Computed values

| Formula | Symmetry | System | Functional | Remark | Result | measured |
|---|---|---|---|---|---|---|
| trigonal ordered NbSe0.75S1.25 | P3m1, no. 156 | - | PET-MAD-S 1.6 (machine-learned potential) | doubtful: it includes the strain energy of another functional's geometry | energy relative to the Cm ordering with 58% unlike pairs 0.209 meV atom⁻¹ | - |
| orthorhombic Ti2NbN3 | Immm, no. 71 | - | DFT (PBEsol) | - | formation energy per atom -1.72 eV atom⁻¹ | - |
| orthorhombic Nb3WCo2Ge3 | Amm2, no. 38 | - | SevenNet-l3i5 (machine-learned potential) | - | lowest ω_opt(Γ) (< 0 if imaginary) 85.26 1/cm | - |
| monoclinic Gd2Si2O7 | C2/m, no. 12 | - | hybrid DFT (HSE06) | - | largest local spin magnetic moment μ_spin 6.871 μB | - |
| Rb4Mg2SnSi | Amm2 | - | hybrid DFT (HSE06) | - | formation energy per atom -0.04 eV atom⁻¹ | - |
| Fe2P2O7 | C2/m | -0.5% uniaxial strain along [010] | DFT (PBEsol) | doubtful: this method may have relaxed the cell to another structure than the given one | computed band-gap energy 0.28 eV | - |
| gamma-MoC | P-6m2, no. 187 | - | MACE-MPA-0 (machine-learned potential) | - | mean atomic volume 10.3 A^3/atom | - |
| tetragonal C4H12Br2CuN20 | P4nc, no. 104 | - | rVV10 | doubtful: two programs disagree under rVV10 | largest local spin magnetic moment μ_spin 0.631 μB | - |
| trigonal Ca2NiPtO6 | P-3m1, no. 164 | - | CHGNet 0.3.0+D3(BJ) (machine-learned potential) | without LO-TO splitting | highest phonon wavenumber at q = 0 (without LO–TO splitting) 709 1/cm | - |
| monoclinic CdMg4Se3Te2 | Cm, no. 8 | - | AM05 | - | conduction-band effective mass 0.17 m_0 | - |
| monoclinic Ba2MgAgAl4 | C2/m, no. 12 | uniaxially strained by -0.8% along [010] | PET-OMat-S (machine-learned potential) | - | mean atomic volume 28.6 A^3/atom | - |
| tetragonal Be2HgZn2Te5 | I-4m2, no. 119 | - | DFT (r2SCAN) | - | formation energy per atom -0.41 eV atom⁻¹ | - |
| orthorhombic InS | - | - | TASK | - | conduction-band effective mass 0.27 m_0 | electron mass = 0.4 m_e (orthorhombic) |
| tetragonal Ni12MgSi3 | P4/mmm, no. 123 | - | DFT (PBEsol) | - | magnetic moment 0.07 μ_B/atom | - |
| TiGaBr6 | R-3 | - | rVV10 | - | density of states N(E) averaged over approximately EF ± 0.2 eV 0.319 states/eV per atom | - |
| tetragonal CoPt2Ni5 | I4/mmm, no. 139 | - | PBEsol+DMFT | - | largest paramagnetic-state d-shell local moment at long times 1.577 μB; largest unscreened (instantaneous) d-shell local moment 1.856 μB | - |
| Rb2KHg3Bi2 | R-3m | on the lattice of Rb2KAu3Bi2 | DFT (r2SCAN) | - | density of states N(E) averaged over approximately EF ± 0.2 eV 0.714 states/eV per atom | - |
| hexagonal BaNi2Ga | P6_3/mmc, no. 194 | - | PET-OMat-S (machine-learned potential) | - | lowest ω_opt(Γ) (< 0 if imaginary) 30.58 1/cm | - |
| cubic Kr | Fm-3m, no. 225 | under an applied pressure of 6 GPa | BEEF-vdW | - | mean atomic volume 32.9 A^3/atom | - |
| Ru5Pt2Si2Ge2 | P3m1 | at 15 GPa | MS0 | - | density of states N(E) averaged over approximately EF ± 0.4 eV 0.520 states/eV per atom | - |
| orthorhombic Lu3Si7 | Cmmm, no. 65 | - | DFT (PBEsol) | - | density of states N(E) averaged over approximately EF ± 0.2 eV 0.236 states/eV per atom; shear modulus (VRH average) 66.02 GPa; VRH Young's modulus 160.9 GPa; Poisson's ratio (Hill) 0.218; polycrystalline longitudinal sound velocity 5.095 km s⁻¹; aggregate shear-wave velocity VS 3.058 km s⁻¹ | - |
| tetragonal Mo5Ge3 | I4/mcm, no. 140 | uniaxially strained by +1.5% along [001], zero transverse strain | HISS | - | density of states N(E) averaged over approximately EF ± 0.4 eV 0.488 states/eV per atom | - |
| Cs2PdHg2Cl8 | C2/m | - | r²SCAN+rVV10 | - | mean bond length between the Cs site and its 10 nearest neighbours 3.531 angstrom | - |
| cubic NiH3 | Pm-3m, no. 221 | - | MACE-MPA-0 (machine-learned potential) | - | polycrystalline longitudinal sound velocity 7.549 km s⁻¹; aggregate shear-wave velocity VS 4.024 km s⁻¹; Debye temperature (elastic) 802.0 K | - |
| monoclinic C10F8 | P2_1/c, no. 14 | uniaxially strained by +1.6% along [010] | rev-vdW-DF2 | doubtful | conduction-band effective mass 7.44 m_0 | - |
| orthorhombic Ba2IrRuIn4 | Amm2, no. 38 | - | PET-OMat-S (machine-learned potential) | - | mean atomic volume 27.3 A^3/atom | - |
| orthorhombic PdGe3 | Pmmn, no. 59 | - | PET-OMat-S (machine-learned potential) | doubtful: it relaxed to a cell whose proportions differ from the given one's by over 8% | formation energy per atom -0.04 eV atom⁻¹ | - |
| NbCo6Ti5 | Cmmm | - | DFT (r2SCAN) | - | magnetic moment 0.55 μ_B/atom | - |
| rhombohedral CdNiC2O6 | R-3, no. 148 | - | r²SCAN+rVV10 | doubtful: it includes the strain energy of another functional's geometry | formation energy per atom -1.51 eV atom⁻¹ | - |
| orthorhombic Zr3TaAu8 | Immm, no. 71 | - | SevenNet-0 (machine-learned potential) | without LO-TO splitting | highest phonon wavenumber at q = 0 (without LO–TO splitting) 185 1/cm | - |
| monoclinic C22H12S2 | P2_1, no. 4 | +4.5% shear deformation between [010] and [100] | rVV10 | - | stress in shear 0.265 GPa | - |
| triclinic C8H16N2O8S2 | P-1, no. 2 | under an applied pressure of 6 GPa | r²SCAN+D3(BJ) | - | computed band-gap energy 3.26 eV | - |